* V$_2$Fe$_3$Ni$_9$P$_7$ (space group P$\bar{6}$, no. 174), anion: P: r2SCAN meta-GGA energy of hydrolysis to PH3 -0.60 eV per H₂O